spinel Sc₂MgSe₄ was studied in r²SCAN, where its E_f equals -1.83 eV atom⁻¹.
Within r²SCAN, In₃Hg₄(1 1 0) surface (P1̄) is found to have a surface formation energy of 0.33 J m-2.
TiHfN₂(101̄4) surface (R3̄m) was studied in r²SCAN, where its work function φ equals 2.35 eV.
Al₂CoY (Cmcm) was studied in r²SCAN, where its density equals 4.75 g cm⁻³, its signed distance to the hull of all other phases (positive above) equals 16 meV per atom, its cohesive energy equals 4.50 eV atom⁻¹ and its density of states at the Fermi energy equals 0.73 per eV per atom.
Within r2SCAN with the coupling to phonons, Ru₅Sc₆ (Immm) is found to have a Sommerfeld coefficient γ (r2SCAN, SOC-corrected where applicable) of 19.75 mJ/(mol K²).
scheelite-type ZrGeO₄ (temperature: 600) was studied in r²SCAN, where its κ_L along the highest-κ direction at 600 K (r2SCAN, BTE) equals 7.57 W/(m·K), its Tr(κ_L)/3 of the isotopically pure material at 600 K (BTE, r2SCAN functional) equals 6.78 W/(m·K), its fractional four-phonon contribution to the inverse lifetime of heat-carrying phonons at 600 K from Boltzmann transport theory at the r2SCAN level equals 4.3 %, its Λ at κ_cum/κ_L = 0.5 (r2SCAN phonon BTE, 600 K) equals 14.2 nm, its κ_ph,a (600 K, r2SCAN BTE) equals 7.57 W/(m·K) and its κ_lat,b (600 K, BTE, r2SCAN) equals 7.57 W/(m·K).
AlZnAsS (Pmm2) (temperature: 300) was studied in Boltzmann equation in r2SCAN, where its directionally averaged lattice thermal conductivity κ_L at 300 K from the r2SCAN phonon BTE equals 15.36 W/(m·K), its lattice thermal conductivity along the least conductive direction at 300 K (r2SCAN) equals 11.9 W/(m·K), its lattice thermal conductivity anisotropy ratio κ_max/κ_min at 300 K (BTE, r2SCAN) equals 1.66, its r2SCAN BTE mode-averaged phonon linewidth normalized by frequency at 300 K equals 1.10 % and its off-diagonal share of the lattice thermal conductivity at 300 K from r2SCAN Boltzmann transport equals 0.00 %.
RuGa2 (Fddd) (temperature: 600, bands: hse06, carriers: holes, doping: 19) was studied in strained cells' stresses (r2SCAN+rVV10), where its AMSET input longitudinal modulus equals 324 GPa.
SnCa₂O₄ (Pbam) was studied in PBE0 (remark: without LO-TO splitting), where its maximum zone-center phonon frequency (no LO-TO splitting) equals 635 cm^-1.
Within r2SCAN, for the best-conducting or the mean polarisation, NbTaC₂ (C2/m) (remark: above a zero of ε1 at 2.49 eV that is too damped to count) is found to have a lowest plasmon excitation energy (polarization-averaged or polarized along the best-conducting direction) of 18.26 eV.
CrF3 (R-3c) was studied in Boltzmann equation in the hybrid HSE06 (remark: without scattering by spins), where its max/min LTC anisotropy at 300 K (DFT-HSE06 + BTE) equals 1.61, its lowest directional lattice thermal conductivity at 300 K from the Boltzmann transport equation with HSE06 equals 10.99 W/(m·K) and its direction-averaged lattice thermal conductivity κ_lat at 300 K from the HSE06 phonon BTE equals 13.22 W/(m·K).
Within r²SCAN, Zr₂SiSb₃ (P4̄m2) is found to have an average interband ε_2 from 800 to 2500 nm of 17.6, a volume-normalized absorption cross-section of a small spherical particle in water, averaged over λ = 700–1350 nm of 4.0 μm² per μm³ and a volume-normalized absorption cross-section of a small spherical particle in water, averaged over λ = 400–700 nm of 9.0 μm² per μm³.
B33 AlZr(1 1 1) surface was studied in r2SCAN+rVV10, where its surface formation energy equals 1.91 J m-2.
AlGa₃N₄ (Pm) was studied in HSE, where its mean atomic volume equals 11.1 A^3/atom.
CuHf₂Ge₄ (Cmcm) was studied in GGA-PBEsol, where its density equals 10.24 g cm⁻³, its signed distance to the hull of all other phases (positive above) equals -7 meV per atom and its density of states at the Fermi energy equals 0.27 per eV per atom.
Within r²SCAN, Hf4CdC3 (P63/mmc) is found to have a G of 111 GPa and a Young's modulus E of 271 GPa.